{"compound": "LiYbSn", "space_group": "P-6m2", "method": "MACE-MPA-0 (machine-learned potential)", "formation enthalpy [eV/atom]": -0.58}
{"compound": "PdPtS4", "space_group": "Pca2_1", "system": "with the lattice vectors of PdPtSe4", "method": "DFT (PBEsol)", "remark": "doubtful: a control may not isolate what it is meant to, or may not be quite as described", "mean density of states in a window of roughly ±0.4 eV centred on EF [states/eV per atom]": 0.575}
{"compound": "Sn2WMoSe8", "space_group": "P3m1", "system": "sheared by +4.5% between the [0001] and [1-100] axes", "method": "hybrid DFT (HSE06)", "calculated energy gap [eV]": 0.00}
{"compound": "La2PtAu", "space_group": "Pmc2_1", "method": "hybrid DFT (HSE06)", "mean density of states in a window of roughly ±0.2 eV centred on EF [states/eV per atom]": 0.650}
{"compound": "Mg4ZnSe5", "space_group": "R-3m", "method": "vdW-DF", "calculated energy gap [eV]": 1.10}
{"compound": "Pb2HgS3", "space_group": "Immm", "method": "DFT (PBEsol)", "volume per atom [Å3/atom]": 23.9}
{"compound": "beta-gallium(II) sulfide", "system": "+1.5% axial strain in the [11-20] direction", "method": "CHGNet 0.3.0+D3(BJ) (machine-learned potential)", "ΔE vs. the undeformed cell [meV per atom]": 1.010, "uniaxial tensile stress (negative in compression) [GPa]": 0.932}
{"compound": "CuNbO3", "space_group": "R-3", "method": "RPA@r2SCAN", "remark": "doubtful: it includes the strain energy of another functional's geometry", "formation enthalpy [eV/atom]": -1.99}
{"compound": "VCo6Ge6", "space_group": "P6/mmm", "method": "PET-OMat-S (machine-learned potential)", "volume per atom [Å3/atom]": 12.9}
{"compound": "Al2B3As3Sb2", "space_group": "Imm2", "system": "+3% uniaxial strain along [010], other dimensions held", "method": "DFT (PBEsol)", "mean density of states in a window of roughly ±0.2 eV centred on EF [states/eV per atom]": 0.228, "ΔE vs. the undeformed cell [meV per atom]": 6.972, "uniaxial tensile stress (negative in compression) [GPa]": 3.847}
{"compound": "SnGeSSe", "space_group": "P2_1/m", "method": "r2SCAN+rVV10", "formation enthalpy [eV/atom]": -0.38}
{"compound": "rock-salt CsF", "space_group": "Fm-3m", "observed": "band gap 9.8 eV (NaCl structure)", "method": "DFT (PBEsol)", "calculated energy gap [eV]": 5.41}